Simulation summary

Calculations on Sr2Pt2In (1 1 -1) (C2/c) (In termination above Sr) with r2SCAN yield a mean in-plane tensile surface stress of 0.9 N/m.